DFT results

overlayer of Al2O3 on (001)-oriented In0.5Ga0.5As terminated by cations, Al atom (bonded to 4 O at 1.75 to 1.79 Å; 1.9 Å from the defect's centre; 3.3 Å into the amorphous Al2O3 from the interface) at an O vacancy (charge 0; 1.7 Å into the amorphous Al2O3 from the interface) in a stack by HSE06 (remark: one small model of the interface; the alloy is an ordered stand-in; includes a wider rearrangement of the stack; its carriers may lie in a trap of the stack's own) => ground-state intrinsic atomic orbital (IAO) charge on the aluminum atom 1.33 e